MnS2O6F2 (space group P-3, no. 147), two-dimensional crystal, 2 ML by PBEsol+DMFT => calculated band gap 6.1 eV
Mg14CuAl (space group P-6m2, no. 187), neutral magnesium vacancy (V_Mg) (next to 12 Mg), 48-atom cell, μ_i = μ_i(pure element) by r²SCAN (remark: doubtful) => formation energy 0.8 eV
ordered MoS0.5Se1.25Te0.25 (space group Pm, no. 6), niobium at the molybdenum position (Nb_Mo) (next to 2 S, 3 Se and 1 Te), site fraction 1/16 by GAM => calculated widest gap near the Fermi level 0.487 eV, calculated gap between filled and empty levels 0.000 eV
Co2Pd2Ni (space group I4mm, no. 107) by GGA-PBEsol (remark: without LO-TO splitting) => highest zone-center phonon frequency 268 cm⁻¹